DFT results

orthorhombic ZrMoS4 (Pmmn, No. 59) by PBE+D3(BJ) -> electronic density of states near the Fermi level (within about 0.4 eV) 0.564 states/eV per atom
monoclinic WGeSi (C2/m, No. 12), Sb_Ge center, substituted fraction x = 1/12 by r2SCAN+SOC -> electronic density of states near the Fermi level (within about 0.4 eV) 0.173 states/eV per atom
orthorhombic Hf2NbN3 (Immm, No. 71), Nb_Hf^{0} center, 30-atom simulation cell by PBEsol -> electronic density of states near the Fermi level (within about 0.4 eV) 0.318 states/eV per atom
In2Ga2PSb3 (Pmm2) by PBEsol+D3(BJ) -> electronic density of states near the Fermi level (within about 0.4 eV) 0.072 states/eV per atom
triclinic MnIrB2P2 (P1, No. 1) by PBEsol -> electronic density of states near the Fermi level (within about 0.4 eV) 0.316 states/eV per atom
trigonal TaW3S6Te2 (P3m1, No. 156) by LDA (remark: doubtful) -> electronic density of states near the Fermi level (within about 0.4 eV) 0.259 states/eV per atom
TiN (I4/mmm), F substituting for N, under +0.75% of biaxial strain in the (001) plane, 1 in 16 by PBEsol -> electronic density of states near the Fermi level (within about 0.4 eV) 0.407 states/eV per atom
aurostibite (AuSb2), V_Sb^{0} center, 24-atom simulation cell by PBE -> electronic density of states near the Fermi level (within about 0.4 eV) 0.484 states/eV per atom
trigonal Li2InGa2As (P3m1, No. 156), Si_Ga center (next to 1 As, 3 In and 3 Li), substituted fraction x = 1/12 by PBE -> electronic density of states near the Fermi level (within about 0.4 eV) 0.266 states/eV per atom
SnCSi6 (R3m) by LAK -> electronic density of states near the Fermi level (within about 0.4 eV) 0.053 states/eV per atom
rhombohedral Al4HfZrC5 (R3m, No. 160), Hf_Al^{0} center (site 1 of 4), 33-atom simulation cell by LDA -> electronic density of states near the Fermi level (within about 0.4 eV) 0.141 states/eV per atom
pyrite-type PtSb2(111) surface, film thickness 7.5 Å by PBEsol (remark: doubtful: the cell's symmetry or starting geometry may have kept it from a lower structure) -> electronic density of states near the Fermi level (within about 0.4 eV) 0.661 states/eV per atom
tetragonal InGaTe2 (P4/mmm, No. 123), Pb_In center, 25% Pb doping by rSCAN -> electronic density of states near the Fermi level (within about 0.4 eV) 0.402 states/eV per atom
trigonal In2CO (P3m1, No. 156), N_O center, substituted fraction x = 1/9 by PBE -> electronic density of states near the Fermi level (within about 0.4 eV) 0.178 states/eV per atom
trigonal TiPtS2Se2 (P-3m1, No. 164) by GFN1-xTB (tight binding) (remark: doubtful: it relaxed to a cell whose proportions differ from the given one's by over 8%) -> electronic density of states near the Fermi level (within about 0.4 eV) 0.887 states/eV per atom
monoclinic Sn6As3I2Cl (C2/m, No. 12), V_I^{0} center, 36-atom simulation cell by PBE -> electronic density of states near the Fermi level (within about 0.4 eV) 0.186 states/eV per atom
AuCu2Sn3 (Cm), Pb substituting for Sn (site 6 of 6), 16.7% Pb by r2SCAN -> electronic density of states near the Fermi level (within about 0.4 eV) 0.344 states/eV per atom
cubic ZrP (Fm-3m, No. 225), V_P^{0} center, 32-atom simulation cell by LDA -> electronic density of states near the Fermi level (within about 0.4 eV) 0.485 states/eV per atom
tetragonal HfTi2N3 (I4/mmm, No. 139), Hf_Ti^{0} center, 30-atom simulation cell by PBE -> electronic density of states near the Fermi level (within about 0.4 eV) 0.386 states/eV per atom
trigonal TaPtSe4 (P-3m1, No. 164) by optB88-vdW -> electronic density of states near the Fermi level (within about 0.4 eV) 0.336 states/eV per atom
cubic ScRh3B (Pm-3m, No. 221) by PBE -> electronic density of states near the Fermi level (within about 0.4 eV) 0.534 states/eV per atom
trigonal ZrTa2C3 (P-3m1, No. 164), B_C center (next to 6 Ta), 16.7% B doping by PBE -> electronic density of states near the Fermi level (within about 0.4 eV) 0.275 states/eV per atom
monoclinic Ni2Cu3Al5 (Cm, No. 8) by r2SCAN -> electronic density of states near the Fermi level (within about 0.4 eV) 0.277 states/eV per atom
triclinic Pt2PbO4 (P-1, No. 2) by r2SCAN (remark: doubtful) -> electronic density of states near the Fermi level (within about 0.4 eV) 0.287 states/eV per atom